## Zr2Rh2Ge (C2/c)
r2SCAN meta-GGA results
electrons per atom (filled shells, Zr 4d): 2.9
band centre from the Fermi level (filled shells, Zr 4d): -2.36 eV
electrons per atom (filled shells, Rh 4d): 8.3
band centre from the Fermi level (filled shells, Rh 4d): -2.84 eV
electrons per atom (filled shells, Ge 4s): 1.3
band centre from the Fermi level (filled shells, Ge 4s): -9.47 eV

## 12442-type As4Ca2F2Fe4K
r2SCAN meta-GGA results
electrons per atom (filled shells, As 4p): 4.2
band centre from the Fermi level (filled shells, As 4p): -2.98 eV
electrons per atom (filled shells, F 2p): 5.8
band centre from the Fermi level (filled shells, F 2p): -6.77 eV

## AuFe2Pt3 (P4/mmm)
r2SCAN meta-GGA results
electrons per atom (filled shells, Fe 3d): 6.5
band centre from the Fermi level (filled shells, Fe 3d): -3.46 eV
electrons per atom (filled shells, Pt 5d): 9.1
band centre from the Fermi level (filled shells, Pt 5d): -3.46 eV
electrons per atom (filled shells, Au 5d): 9.7
band centre from the Fermi level (filled shells, Au 5d): -4.38 eV

## In5La4Pd2 (P2/m)
r2SCAN meta-GGA results
electrons per atom (filled shells, La 5d): 2.1
band centre from the Fermi level (filled shells, La 5d): -2.11 eV
electrons per atom (filled shells, La 4f): 0.2
band centre from the Fermi level (filled shells, La 4f): -1.55 eV
electrons per atom (filled shells, Pd 4d): 9.2
band centre from the Fermi level (filled shells, Pd 4d): -3.37 eV

## AgLa2MnN (P4/mmm)
r2SCAN meta-GGA results
electrons per atom (filled shells, Ag 4d): 9.7
band centre from the Fermi level (filled shells, Ag 4d): -5.11 eV
electrons per atom (filled shells, N 2p): 4.1
band centre from the Fermi level (filled shells, N 2p): -3.97 eV

## FePtW2 (P4/mmm)
r2SCAN meta-GGA results
electrons per atom (filled shells, W 5d): 5.0
band centre from the Fermi level (filled shells, W 5d): -3.13 eV
electrons per atom (filled shells, Fe 3d): 6.7
band centre from the Fermi level (filled shells, Fe 3d): -2.80 eV
electrons per atom (filled shells, Pt 5d): 8.8
band centre from the Fermi level (filled shells, Pt 5d): -4.63 eV

## MgGeTe2 (R-3m)
r²SCAN+rVV10 results
electrons per atom (filled shells, Ge 4s): 1.9
band centre from the valence band top (filled shells, Ge 4s): -7.31 eV
electrons per atom (filled shells, Ge 4p): 2.0
electrons per atom (filled shells, Te 5s): 1.8
band centre from the valence band top (filled shells, Te 5s): -11.34 eV
electrons per atom (filled shells, Te 5p): 4.7

## Ge3Hf5 (P63/mcm)
r2SCAN meta-GGA results
electrons per atom (filled shells, Hf 5d): 3.1
band centre from the Fermi level (filled shells, Hf 5d): -2.28 eV
electrons per atom (filled shells, Ge 4s): 1.3
band centre from the Fermi level (filled shells, Ge 4s): -9.44 eV
electrons per atom (filled shells, Ge 4p): 3.0
band centre from the Fermi level (filled shells, Ge 4p): -3.34 eV